Computed values

Compound, Symmetry, Case, Theory, Remark, Result, observed
orthorhombic MnRu₈Pt₂Pd, Amm2, -, PBEsol, not the ground state, magnetic moment 0.17 μB per atom, -
Fe4CoNi15, P4/mmm, -2% uniaxial strain along [110], HSE06, -, magnetic moment 1.39 μB per atom, -
trigonal Mg₃Hg₃S₄Te₂, P3m1, -, PBEsol, -, formation energy -0.68 eV per atom, -
tetragonal MoGeO₄, P4̄2₁m, -, CHGNet 0.3.0 (machine-learned potential), -, energy relative to the I41md order -1.749 meV/atom, -
tetragonal Cr₅Ir, P4/mmm, ε_biax = -3% in the (001) plane, PBEsol, -, lattice constant a 2.732 Å; lattice constant c 9.161 Å; density 10.98 g/cm³; mean distance to the nearest neighbour 2.429 Å; shortest distance from Cr to its first shell of neighbours 2.392 Å; longest distance from Cr to its first shell of neighbours 2.822 Å, -
MnCo2Ge, Fm-3m, -3% biaxial strain in the (001) plane, LDA, -, "orbital moment of the most magnetic element 0.019 μB; mean in-plane stress, positive in tension -5.807 GPa", -
orthorhombic GaAlSbAs, Pmm2, -, PBEsol, -, median energy of the optical transitions 3.438 eV, -
rhombohedral BeCu₄S₅, R3m, ε_biax = -0.5% in the (112̄0) plane, r²SCAN, -, lattice constant a 3.567 Å; lattice constant c 44.92 Å; density 4.239 g/cm³; mean distance to the nearest neighbour 2.190 Å; shortest distance from S to its first shell of neighbours 2.112 Å; longest distance from S to its first shell of neighbours 2.282 Å, -
NbCo4Al3, I4/mmm, -, PBEsol, -, volume 12.0 Å³ per atom, -
NbCr3Al2C2, P3m1, -1% biaxial strain in the (0001) plane, PBEsol+SOC, "doubtful: the average over energy may be far from the value at the Fermi level itself, and can even change the other way", density of states within about 0.2 eV of the Fermi level 0.710 states/eV per atom, -
tetragonal TiPt₇, I4/mmm, -, LDA, -, density of states within about 0.2 eV of the Fermi level 0.948 states/eV per atom, -
monoclinic Sr₂SnH₈, C2/m, ε_biax = -2% in the (001) plane, HSE06, -, volume 14.3 Å³ per atom, -
trigonal MgCd₂HgS₄, P3m1, -, HSE06, -, calculated band gap 1.84 eV, -
hexagonal Pd₂Si₃, P6₃/mmc, -, r²SCAN, -, volume 15.7 Å³ per atom, -
monoclinic PdSe₅, C2/m, -, WC, -, calculated band gap 0.00 eV, -
tetragonal V₄Nb₄Mo, I4/mmm, -, r²SCAN, -, volume 15.6 Å³ per atom, -
Zr2CoPtCu2Sn2, P-4m2, -, LDA, -, calculated band gap 0.00 eV, -
TaNbO, P4mm, -, HSE06+D3(BJ), -, volume 12.8 Å³ per atom, -
orthorhombic GaVO₄ (gallium vanadate), Cmcm, "uniaxial [100] strain of +1.5%, laterally clamped", LDA, -, calculated smallest direct gap 3.245 eV, -
hexagonal VCrCo₆, P6̄m2, -, rVV10, -, density of states within about 0.2 eV of the Fermi level 1.058 states/eV per atom, -
orthorhombic TaSe₅, Cmcm, -, r²SCAN+D3(BJ), -, calculated band gap 0.00 eV, -
monoclinic SnGeSTe, Pm, -, rev-vdW-DF2, -, hole mass (harmonic mean over directions) 0.233 m_e, -
Ta6VFe, Cmmm, -, PBEsol, -, density of states within about 0.4 eV of the Fermi level 0.992 states/eV per atom; spin polarisation near the Fermi level 0.36 %; largest spin moment on one atom 0.282 μB; energy relative to the I4/mmm order -7.327 meV/atom, -
monoclinic Y₄Co₄Ga, C2/m, -, SevenNet-0 (machine-learned potential), -, volume 19.2 Å³ per atom, -
Mn2Fe3Pt2Pd, Pmm2, -, PBEsol+DMFT, not the ground state, largest lasting moment of a d shell in the paramagnet 3.696 μB; largest instantaneous moment of a d shell 3.835 μB, -
orthorhombic MgF₂ (magnesium fluoride), Cmce, -, PBEsol, -, electron effective mass 0.56 electron masses, -
L10 TiRh, -, ε_biax = -2% in the (001) plane, PBEsol, -, calculated band gap 0.00 eV, "unstrained TiRh (phase not stated): band gap 0 eV (a metal, no gap)"
orthorhombic Nb₂Pd₂GeSi, Pmc2₁, -, AM05, -, calculated band gap 0.00 eV, -
ReF6, P-31m, -, r²SCAN+D3(BJ), -, volume 13.5 Å³ per atom, -
rhombohedral Pt (platinum), R3̄m, ε_biax = +2% in the (0001) plane, r²SCAN, -, "density of states within about 0.2 eV of the Fermi level 1.898 states/eV per atom; mean Fermi velocity 3.230 10⁵ m/s; mean in-plane stress, positive in tension 5.465 GPa", -
cubic Mn₃FeZn₁₂, Im3̄m, -, MACE-MPA-0 (machine-learned potential), -, formation energy -0.03 eV per atom, -
tetragonal RuPd₄Zn₅, P4/mmm, -, r²SCAN, -, density 10.23 g/cm³; mean distance to the nearest neighbour 2.607 Å; lattice constant a 3.047 Å; lattice constant c 14.92 Å; mean distance from the Ru site to its 8 nearest neighbours 2.594 Å, -